DFT results

compound; space group; system; method; remark; result
Rh1 Si1; #62; Ca on the Si site, chemical potentials bounded by the elemental phases or spontaneous vacancy formation, competing compounds not considered; optB86b-vdW on r²SCAN geometries; not checked against measurements; "solution energy of Ca under Rh-rich conditions, relative to bulk Ca 0.81 eV; solution energy of Ca under Si-rich conditions, relative to bulk Ca 2.38 eV"
amorphous In-Ga-Zn-O (In:Ga:Zn = 1:1:4); -; "Zn atom (bonded to 4 O; 2.04 Å from the defect) at an O vacancy (charge +2; the missing O was bonded to 4 Zn; nearest metals Zn at 1.9 Å, Zn at 2.0 Å, Zn at 2.2 Å, Zn at 2.5 Å and Zn at 3.4 Å)"; LAK on r²SCAN geometries; "such values missed their lab check; a learned potential made the glass; includes a lasting rearrangement of the glass"; ⁶⁷Zn quadrupolar coupling constant C_Q 29.9 MHz
HN(CH3)2 adsorbed on Al/Ru-terminated RuAl(110); -; -; r²SCAN+rVV10//rev-vdW-DF2; "the same calculation in rev-vdW-DF2 missed its lab check on binding energies; the slab's lower magnetic state isn't used"; "Gibbs adsorption energy within the harmonic approximation at 200 °C and 10 Pa -0.12 eV; Gibbs adsorption energy within the harmonic approximation at 300 °C and 10 Pa 0.14 eV; Gibbs adsorption energy within the harmonic approximation at 400 °C and 10 Pa 0.39 eV"
Mo(110) (clean); -; "band of the C-C stretch of CH bonded to two C and Co (the lower in wavenumber of 2 such; one mode per cell) at the reacting site after the step CoCp(CO)2 → Co(C5H5)(CO)* + CO*, cell covering 1.1 square nanometres"; r²SCAN+rVV10; "such values missed their lab check in r2SCAN+rVV10; the product may have lower forms"; "ω_harm 1125 cm^-1; harmonic wavenumber with deuterium substituted for hydrogen 1066 cm^-1"
hydrogen interstitial defect in a-Sn-Zn-O, Sn/Zn = 1/2; -; site-averaged; HSE06; "a learned potential made the glass; not checked against measurements; leaves out levels buried in the valence band, so may be too shallow; some of its traps are shallow in r2SCAN, and may ionise in a larger cell"; filled Kohn–Sham defect state relative to the conduction-band bottom, charge -1, hydroxyl neighbouring two trapped electrons -0.96 eV
gas-phase dissociative ionization e⁻ + Ti(NCO)(NMe2)3 → Ti(NCO)(NMe2)2 + NMe2⁺ (rearranged) + 2 e⁻; -; -; PBE0-D3(BJ)//ωB97X-D3(BJ); not checked against measurements; reaction threshold energy from thermochemistry at 0 K 9.14 eV
amorphous Ga-Zn mixed oxide with a molar Ga-to-Zn ratio of 1:1; -; "12 O atoms (those within 4 Å of the defect) at an O vacancy (charge +2; the missing O was bonded to 4 Zn; nearest metals Zn at 2.3 Å, Zn at 2.5 Å, Zn at 2.7 Å, Zn at 2.7 Å and Ga at 3.3 Å)"; r2SCAN; "not checked against measurements; a learned potential made the glass; without the cell's charged background, about 0.2 eV higher per unit of positive charge"; average initial-state O 1s BE shift vs. the same atoms in the defect-free cell 0.25 eV
the reactant complex of the gas-phase protolysis HfF4 + CH3CH2OH → Hf(CH3CH2O)F3 + HF; -; singlet; PW6B95-D3(BJ)//ωB97X-D3(BJ); not checked against measurements; relative enthalpy at 298 K (vs. separated reactants) -87.9 kJ mol⁻¹
amorphous LaAlO3; -; reaction La-O + HCl → La-Cl + H-O of one molecule with one La-O bond, at one 2.28 Å bond picked for a low transition state, with the attacked La bonded to 6 O, and the leaving O to 3 La at angles of 103° and 114° to the bond; PBE0-D3(BJ) on r²SCAN+rVV10 geometries; "a learned potential made the glass; the molecule falls apart with no barrier; the attacked bond doesn't fully break"; calculated band gap E_g of the simulation cell (Γ point, product) 6.01 eV
Cu substituting for one Si atom at a depth of 5.1 Å in Si/Ti-terminated Ti₅Si₃(0001); -; -; BEEF-vdW on rescaled rev-vdW-DF2 geometries; the same calculation in rev-vdW-DF2 missed its lab check on pure metals; formation energy of substitutional Cu on the Si site (referenced to the elemental solids) 2.17 eV
ordered Mg₀.₇₅Cd₀.₂₅Te; #215; Re on the Mg site, ordered alloy; r²SCAN+rVV10 with HSE06 band edges; "spin-orbit coupling matters here, and is left out; less sure for a partly filled d or f shell; a charge may not be stable; an unsure finite-size correction; the host's gap may be too narrow"; "ε(3+/2+) − E_v 0.15 eV; E_c − ε(3+/2+) 2.60 eV"
S atom replacing Si at the coincident-lattice interface between tetragonal MoSi₂(110) and the (0001) face of Ru; -; areal solute density 1/1.24 nm⁻², commensurate 7:19 surface cells, θ = 4.2°, ε(Ru) = 1.6%, 1.3%; PBEsol; "not checked against measurements; an idealized interface, with no sites tried inside the Ru"; segregation energy at the most stable site, relative to a substitutional site in bulk MoSi₂ (negative = favorable segregation) -1.09 eV
wurtzite AlN; P63mc; Li on Al's site next to Zn on Al's site, charge -1, spin 1, about Cs symmetry, nucleus: N with 3 Al at 1.85 to 1.86 Å and 1 Zn at 2.04 Å, 5.19 Å from the atom with the most spin; PBEsol on HSE06 geometries; -; "isotropic ¹⁴N hfcc 3.47 MHz; dipolar hyperfine coupling T of ¹⁴N (A∥ = A_iso + 2T) 3.10 MHz; ¹⁴N quadrupole coupling constant e²qQ/h 1.45 MHz; Voronoi spin population of the atom 0.125 electrons"
unmodified rhodium (111); -; ordered monolayer of the carboxylic acid C12H25NO2 (R-COOH → RCOO* + ½ H2, R = 11-aminoundecyl); r²SCAN+rVV10 on rev-vdW-DF2 geometries; "not checked against measurements; a small difference, which magnifies errors"; "incremental reaction energy per added molecule (4.02 → 4.60 nm⁻², negative if exothermic) -1.8 eV; incremental reaction energy per added molecule (4.60 → 5.36 nm⁻², negative if exothermic) -1.4 eV"
ZB GaAs; -; Ga-on-As antisite adjacent to C on the As site, lowest formation energy configuration for each q; DD-r²SCAN; the spin is unsure; "lowest principal value of the elastic dipole tensor for q = -1, E_F = E_VBM (positive = expansive) -15.2 eV; median eigenvalue of P_ij for q = -1 and E_F = E_v (positive = lattice expansion) -7.5 eV; maximum eigenvalue of the elastic dipole tensor P_ij for q = -1 and E_F = E_VBM (positive = expansive) -4.5 eV"
amorphous In-Ga-Zn oxide (In:Ga:Zn = 2:3:1); -; "O vacancy holding one H (charge 0; as H on metal; the missing O was bonded to 2 In and 2 Ga; nearest metals Ga at 2.0 Å, Ga at 2.0 Å, In at 2.5 Å, In at 2.5 Å and In at 3.5 Å)"; r2SCAN; "not checked against measurements; a learned potential made the glass; this form is never the stable one in HSE06"; "standard deviation of the complete electron paramagnetic resonance line shape from hyperfine coupling to indium, gallium and hydrogen nuclei 128.7 mT; rms EPR linewidth ΔB_rms (whole pattern, In, Ga and H hyperfine structure, top-contributing nucleus left out) 24.0 mT; spin participation ratio (as a fraction of a cell of about 170 atoms) 0.029"
polar orthorhombic Hf₀.₅Zr₀.₅O₂ with Ti substituting for 12.5% of the cations; -; (001) film, -2% biaxial strain, Hf₁₄Zr₁₄Ti₄O₆₄ SQS cell, single domain, axis 1 = long axis, axis 3 ∥ P (fluorite reference); r²SCAN+rVV10; not checked against measurements; "elastic modulus C11 444 GPa; elastic modulus C22 402 GPa; elastic modulus C33 411 GPa; elastic modulus C23 148 GPa; elastic modulus C13 129 GPa; elastic modulus C12 189 GPa"
α-cristobalite SiO2(101) with 4.9 single silanols per nm²; -; band of the O-H stretch of OH bonded to Si (one mode per cell) at the reacting site after the step O-H* + RuCpEt(CO)2 → O-Ru(C5H5)(CO)2* + C2H6, 1.6 nm² cell; rev-vdW-DF2; "such values missed their lab check in r2SCAN+rVV10; the product may have lower forms"; ω_harm 3655 cm^-1
the aqueous cleavage of the Sn-O bond of Sn(OH)3-OSn(OH)3 (a cluster model of SnO2) by H3PO4; -; 2 further explicit waters, etchant at 1 mol/L, a path on which the metal first binds the new group; ωB97M-V/SMD//B3LYP-D4; "this method missed its lab check; includes the metal's uptake of water; the metal may hold too few waters; forms with a further bridge, which can be much lower, were left out"; "free energy of the pre-reaction complex with respect to the isolated reactants at 25 °C -57.9 kJ mol⁻¹; G_rel of the Sn–O bond-forming, H-transfer transition state TS1 (25 °C, zero at separated reactants) -46.9 kJ mol⁻¹; Gibbs energy change at 25 °C from the separated reactants to the first intermediate (bond uncleaved, metal bearing a new group other than water) -98.7 kJ mol⁻¹; G_rel of intermediate 2 after coordination of a new non-water ligand to the metal and before bond cleavage (25 °C, reference: separated reactants) -117.9 kJ mol⁻¹; free energy of the product complex with respect to the isolated reactants at 25 °C -68.4 kJ mol⁻¹"
bare Co(0001); -; "Si atom (in SiH3; bonded to 3 H, and to 3 Co of the surface) of the adsorbed product of the step SiH3(NiPr2) → SiH3* + NiPr2*, coverage 1.19 per nm²"; r²SCAN on r²SCAN+rVV10 geometries; the product may have lower forms; "initial-state Bader charge of Si (no core hole) 1.62 e; final-state Bader charge of Si, including the core-hole charge 0.47 e; gain in QTAIM electron population of the adsorbate due to the core hole (exaggerates the charge transfer) 1.22"
alpha-Al2O3; R-3c; Pt on Al's site, charge +2, spin 1/2, about C1 symmetry, nucleus: O with 3 Al at 1.91 to 2.10 Å and 1 Pt at 1.96 Å, 1.96 Å from the atom with the most spin; PBEsol on HSE06 geometries; -; "Fermi contact hyperfine coupling a_iso of ¹⁷O -1.65 MHz; anisotropic part b of the ¹⁷O hyperfine interaction (A∥ = a_iso + 2b) -5.31 MHz; quadrupolar coupling constant χ of oxygen-17 -5.92 MHz; Voronoi spin population of the atom 0.030 electrons"
4H-SiC; -; P on the Si site adjacent to Mg on the Si site, 4H polytype, charge 0, spin 1/2, on the quasi-cubic site of Si and the quasi-cubic site of Si, about C1 symmetry, nucleus: Mg with 4 C at 2.06 to 2.19 Å, part of the defect, 2.19 Å from the atom with the most spin; HSE06; the isotropic part lacks core polarization; "²⁵Mg A-tensor eigenvalue closest to zero -0.90 MHz; ²⁵Mg A-tensor eigenvalue ranked second by absolute value 8.76 MHz; largest-magnitude ²⁵Mg A-tensor eigenvalue 8.78 MHz"
aqueous conversion of [Te(HO2)(OH)3] (seesaw, singlet, ligand bound by 1 O, protonated at O) to [Te(HO2)(OH)3(H2O)] (square pyramidal, singlet, ligand bound by 1 O, protonated at O); -; "balanced by liquid water; ligand, in any protonation state: peroxide"; PBE0-D3(BJ)/SMD//B3LYP-D4 with no outer waters; not checked against measurements; standard ΔG at 25 °C 8.4 kJ mol⁻¹
2H-MoS₂; -; Ag on the Mo site; HSE06; -; "ZPL energy for electron capture by the 0 charge state 0.82 eV; PL band maximum ħω_max for radiative capture of a CBM electron in charge state 0 0.80 eV"